crystal & space group & functional & remark & result & experiment \\
\hline
AlGeTe & R-3m & vdW-DF3-opt2 & - & volume 28.3 Å³ per atom & - \\
CuNb3O8 & Cmcm & r²SCAN & - & calculated band gap 1.09 eV & CuNb3O8 (P21/c): band gap = 1.3 eV (300 K) \\
Sc2PtGe & P21/m & r²SCAN & - & net moment 0.00 μB per atom & - \\
cubic RuFeTiSi & F$\bar{4}$3m & HSE & - & calculated band gap 1.37 eV & - \\
orthorhombic Ru$_2$Ta & Immm & r²SCAN & - & net moment 0.00 μB per atom & - \\
trigonal Ir$_9$Si$_5$ & P$\bar{3}$m1 & r²SCAN & - & bulk modulus 272 GPa & - \\
monoclinic Ga$_2$CdMg$_2$BaGe$_2$O$_{10}$F$_2$ & C2 & HSE & - & volume 13.7 Å³ per atom & - \\
triclinic Ir$_4$Sc$_{16}$Ba$_{15}$O$_{45}$ & P1 & r²SCAN & - & energy of formation -3.14 eV per atom & - \\
Tm2Te3 & Fddd & HSE & 4f levels left out & calculated least direct gap 1.21 eV; calculated band gap with spin-orbit coupling 0.89 eV & - \\
monoclinic Zr$_4$Sc$_3$N$_8$ & C2/m & r²SCAN & - & bulk modulus 204 GPa & - \\
tetragonal Rh$_2$Ni$_4$FeMn & P4/mmm & r²SCAN & - & shear modulus 91 GPa; Young's modulus 238 GPa & - \\
tetragonal Bi$_2$YO$_4$Cl & P4/mmm & r2SCAN+U & - & shear modulus 41 GPa; Young's modulus 104 GPa & - \\